CsSr₂BiO₅ [Immm, no. 71], same cell size and shape as RbSr₂BiO₅
functional: DFT-HSE06
calculated lowest direct bandgap: 3.001 eV

Mn₃CdO₄ [R3̄m, no. 166]
functional: DFT-HSE06
electron effective mass m*: 0.27 mₑ